Simulation summary

AlO(NO₃) (P6₁) was studied in hybrid DFT (HSE06), where its theoretical band gap equals 5.26 eV.

Within DFT (r2SCAN), Mn₄Si₃ (P2₁/c) is found to have a theoretical band gap of 0.00 eV.

ZrWO₅ (P2₁/c) was studied in r2SCAN+rVV10, where its theoretical band gap equals 3.18 eV.

Within DFT (r2SCAN), MgNiPd₂ (P4/mmm) is found to have a theoretical band gap of 0.00 eV.

Within r2SCAN+rVV10, Zr₃O₅Se (R3̄m) is found to have a theoretical band gap of 1.56 eV.

Ti₃Sb₂S₈ (R3̄m) was studied in HSE06+D3, where its theoretical band gap equals 0.86 eV.

CrIr₂O₇ (C2/c) was studied in r2SCAN+rVV10, where its theoretical band gap equals 0.00 eV.

Ni₃AgAs₃ (Imma) was studied in r2SCAN+rVV10, where its theoretical band gap equals 0.00 eV.